formula, method, remark, result
Se(10-10) (P3_121) covered by BaZrN2(001) (P4/nmm), r2SCAN+rVV10, -, work per unit area to separate the interface into two free surfaces 0.980 J/m2; shortest film–substrate distance 1.87 Å; interface dipole -2.86 eV
Fe3Al2Si4(010) (Cmcm) covered by CuAl2(211) (I4/mcm), r2SCAN+rVV10, -, work per unit area to separate the interface into two free surfaces 2.82 J/m2; shortest film–substrate distance 2.39 Å; contact potential 0.172 eV
Pm-3m YPd3(100) on Pa-3 RuSe2(100), r2SCAN+rVV10, this method failed a lab check: work of separation, work per unit area to separate the interface into two free surfaces 2.24 J/m2
Fe3Si(111) (Fm-3m) covered by Na(111) (Im-3m), r2SCAN+rVV10, -, work per unit area to separate the interface into two free surfaces 1.57 J/m2; shortest film–substrate distance 2.93 Å; contact potential -2.20 eV
P-3m1 HfS2(0001) on P41212 MgAs4(100), r2SCAN+rVV10, -, work per unit area to separate the interface into two free surfaces 0.245 J/m2; shortest film–substrate distance 2.48 Å; interface dipole 0.572 eV
Pmc21 InGaN2(100) [wurtzite (11-20)] on I-42d CuAlS2(101), r2SCAN+rVV10, -, work per unit area to separate the interface into two free surfaces 1.39 J/m2; shortest film–substrate distance 1.84 Å; interface dipole -0.906 eV
R-3m HgIn(01-12) on Ibam Na3AgO2(110), r2SCAN+rVV10, this method failed a lab check: work of separation, work per unit area to separate the interface into two free surfaces 0.880 J/m2
MgO2H2(0001) (P-3m1) covered by La2Pd2O5(110) (P4_2/m), r2SCAN+rVV10, -, work per unit area to separate the interface into two free surfaces 1.01 J/m2; shortest film–substrate distance 1.52 Å; interface dipole 1.66 eV
"I4/mmm Ba2SnO4(001) on F-43m GaAs(110), fit 2", r2SCAN+rVV10, -, work per unit area to separate the interface into two free surfaces 0.496 J/m2; shortest film–substrate distance 1.83 Å; interface dipole -2.90 eV
Si(111) (Fd-3m) covered by HgF2(111) (Fm-3m), r2SCAN+rVV10, -, work per unit area to separate the interface into two free surfaces 2.83 J/m2; shortest film–substrate distance 1.63 Å; interface dipole 2.05 eV
CaGa4O7(20-1) (C2/c) covered by HoHg(111) (Pm-3m), r2SCAN+rVV10, this method failed a lab check: work of separation, work per unit area to separate the interface into two free surfaces 3.05 J/m2
SrF2(110) (Fm-3m) covered by Ca4P2O(110) (I4/mmm), r2SCAN+rVV10, -, work per unit area to separate the interface into two free surfaces 0.839 J/m2; shortest film–substrate distance 2.20 Å; interface dipole 0.322 eV